Computed values

| Formula | Symmetry | Case | Method | Remark | Result |
|---|---|---|---|---|---|
| Au2PdSn4 | C2/m, no. 12 | (110) surface plane, 11.7-Å-thick slab | vdW-DF3-opt1 | - | E_vac − EF 4.48 eV |
| Sn3PS4F3 | R3 | neutral S vacancy (site 2 of 2), 33-atom cell, from the pure elements | HSE06 | doubtful: it includes the strain energy of another functional's geometry | formation energy E_f 0.76 eV |
| CuHfSc | I4mm, no. 107 | (110) surface plane, 8.9-Å-thick slab | PBEsol | - | surface energy 1.52 J/m^2 |
| Mg2Co3O8 | C2/m | - | r2SCAN | - | total magnetic moment per atom 0.23 μB/atom |
| Al2IrLa | R3m, no. 160 | - | PBEsol | - | D(E) averaged from about 0.4 eV below to about 0.4 eV above EF 0.676 states/eV per atom |
| CaMn2NP | Cmcm, no. 63 | (100) surface plane, 3.6-Å-thick slab | PBEsol | - | surface energy 1.92 J/m^2 |
| Ba2SrBi2 | P-3m1 | - | r2SCAN | - | aggregate shear-wave velocity VS 1.380 km/s; θD^el 129.0 K |
| Al4AsIn2P5 | P3m1, no. 156 | neutral missing Al atom (site 3 of 4), 48-site supercell | r2SCAN+D3(BJ) | doubtful: the moment doesn't fit the electron count, so bands are partly filled on this k-mesh | total spin magnetic moment of the cell 1.444 μ_B; largest atomic spin magnetic moment 0.288 μ_B |
| Mo2Ta3W4 | P-3m1, no. 164 | neutral Ta-on-W antisite (next to 3 Mo, 4 Ta and 1 W), 36 atoms per supercell, pure elements as reference | r2SCAN | - | formation energy E_f 0.02 eV |
| Sc5Al3N8 | Pmmm | C substituting for N (site 5 of 5), 6.25% C | HSE06 | - | calculated max. energy gap near EF 0.833 eV; calculated HOMO-LUMO gap 0.000 eV |
| BaMnO3 | R3m, no. 160 | S substitutional on O (site 3 of 3), substitution level 1/18 | PBEsol | - | total spin magnetic moment of the cell 6 μ_B; largest atomic spin magnetic moment 2.386 μ_B |
| CdGaSbTe | R3m, no. 160 | (11-20) surface plane, 6.6-Å-thick slab | r2SCAN+D3(BJ) | doubtful: it includes the strain energy of another functional's geometry | surface energy 0.51 J/m^2 |
| Bi3S2Sb3Te7 | P1, no. 1 | two-dimensional (2D) nanosheet, 2-layer stack | mTASK | doubtful | electron affinity (EA) 3.65 eV |
| Ag2CuSn | P4/mmm | Mn substituting for Cu, 1 in 8 | MACE-MPA-0 (machine-learned potential) | - | substitution energy 0.13 eV |
| O9SiSn2Zn3 | C2, no. 5 | - | HSE06 | - | mean separation ⟨d⟩ between silicon and its 4 closest neighbors 1.646 Å; mean separation ⟨d⟩ between tin and its 4 closest neighbors 1.946 Å |
| CaPdZnGa | R3m | (11-20) surface, 4.3 Å film | mBEEF | doubtful | D(E) averaged from about 0.2 eV below to about 0.2 eV above EF 0.661 states/eV per atom |
| Bi2Sb4Se3Te6 | P3m1, no. 156 | Ti substitutional on Bi (next to 6 Te), substitution level 1/6 | r2SCAN+rVV10 | - | total spin magnetic moment of the cell 0.999 μ_B; largest atomic spin magnetic moment 0.936 μ_B |
| AlSc2Zn | P4/mmm, no. 123 | - | PBEsol | - | second-order elastic constant C13 71.30 GPa; second-order elastic constant C33 108.8 GPa; second-order elastic constant C44 86.88 GPa; ν (Hill average) 0.255; vL (polycrystal) 6.003 km/s; aggregate shear-wave velocity VS 3.442 km/s |
| Mo3Ti4 | R-3m, no. 166 | - | WC | doubtful: it includes the strain energy of another functional's geometry | ΔEf -0.07 eV/atom |
| Ag4Sn | I4/m | (101) surface, 10.6 Å film | PBEsol | - | D(E) averaged from about 0.2 eV below to about 0.2 eV above EF 0.286 states/eV per atom |
| AgAu2Mn | I-4m2, no. 119 | (100) surface plane, 6.0-Å-thick slab | HSEsol | - | calculated band gap 0.00 eV |
| RuCo4Ag3 | P1 | - | r2SCAN | doubtful: it relaxed to a cell whose proportions differ from the given one's by over 8% | total magnetic moment per atom 1.20 μB/atom |
| MoSi | P4/nmm, no. 129 | neutral missing Si atom, 32-site supercell | HSE06 | - | D(E) averaged from about 0.4 eV below to about 0.4 eV above EF 0.302 states/eV per atom |
| Ca3Cu4Si2 | C2/m, no. 12 | (010) surface plane, 8.0-Å-thick slab | optB86b-vdW | doubtful: it includes the strain energy of another functional's geometry | surface energy 1.20 J/m^2 |
| In2AlNAs2 | P3m1 | (11-20) surface, 3.9 Å film | SG4 | doubtful: it includes the strain energy of another functional's geometry | surface energy 0.42 J/m^2 |
| GeSe2Sn | P2_1/c, no. 14 | neutral O interstitial defect, 32 atoms per supercell, pure elements as reference | r2SCAN | doubtful: it includes the strain energy of another functional's geometry | formation energy E_f -1.14 eV |
| CoFe6Ge | P4/mmm, no. 123 | neutral Fe-on-Ge antisite, 32-site supercell | PBEsol | - | avg. 1NN radial relaxation around the defect (+ outward, − inward) -0.034 Å; largest host-atom relaxation distance 0.034 Å |
| AuCo2CuSn4 | P-3m1, no. 164 | - | SevenNet-0 (machine-learned potential) | - | second-order elastic constant C44 34.90 GPa; ν (Hill average) 0.378; vL (polycrystal) 3.786 km/s; aggregate shear-wave velocity VS 1.676 km/s; θD^el 210.6 K |
| Au5Lu3 | P-62m, no. 189 | - | r2SCAN | - | ΔEf -0.86 eV/atom |
| Ti3S | Cmcm | (110) surface, 9.4 Å film | LDA | doubtful: it includes the strain energy of another functional's geometry | surface energy 2.45 J/m^2 |
| Co4Hf2ScSi4 | C2/m, no. 12 | Nb substitutional on Hf, substitution level 1/6 | HSE06 | - | substitution energy 0.45 eV |
| Ag5Au4InSn2 | P3m1, no. 156 | Ga substitutional on Sn (site 1 of 2), substitution level 1/8 | r2SCAN | - | substitution energy -0.51 eV |